Simulation summary

Within PBEsol+D3, an atomically thin sheet of InGaSe2 (P3m1) (thickness of 2 layers) is found to have an ionization potential of 5.71 eV.

the KLuF4 (11-20) surface (R-3m) (film thickness 7.7 Å) was studied in HSE06@PBE, where its ionization potential equals 9.89 eV.

Within DFT-PBE, the (11-20) surface of w-BN (P63mc) (3.8 Å film) is found to have an ionization potential of 6.20 eV.

Within r²SCAN+D3(BJ), an atomically thin sheet of FeOCl-type ZrNBr (thickness of 2 layers) is found to have an ionization potential of 6.70 eV.

A sheet of WSSe (R3m) (2 layers) was studied in PBE+D3(BJ) (remark: doubtful), where its ionization potential equals 4.26 eV.

the rutile-type ZrO2 (001) surface (film thickness 8.1 Å) was studied in DFT (LDA), where its ionization potential equals 5.50 eV.

the monoclinic GaAlO3 (001) surface (film thickness 11.1 Å) was studied in DFT-PBEsol, where its ionization potential equals 6.70 eV.

Within HSE06@PBE, an atomically thin sheet of Mo2TeSSe2 is found to have an ionization potential of 5.31 eV.

Within DFT-PBE, an atomically thin sheet of GeSb2SeTe3 (remark: doubtful) is found to have an ionization potential of 4.12 eV.

the Cd2ZnS2Se (010) surface (Cm) (film thickness 8.0 Å) was studied in DFT (LDA), where its ionization potential equals 6.01 eV.

the In2NSb (11-20) surface (R3m) (film thickness 3.9 Å) was studied in DFT-PBE, where its ionization potential equals 4.74 eV.

the ZnGeN2 (11-20) surface (P3m1) (film thickness 9.6 Å) was studied in DFT-PBEsol, where its ionization potential equals 5.20 eV.